DFT results

An F atom (in F4Ta; bonded to Ta; one of 2 alike) of reacted TaF5 (split into F4Ta (on Si and Ti) and F (on Ti)) on bare C54-TiSi2(001) (coverage 0.64 per nm²) was studied in r²SCAN+rVV10 (remark: the thin slab distorts; the surface is metastable, as it has a lower form; other products may be lower), where its d(F–Ta) equals 1.88 Å and its z coordinate relative to the highest non-hydrogen atom of the slab without adsorbate equals 3.0 Å.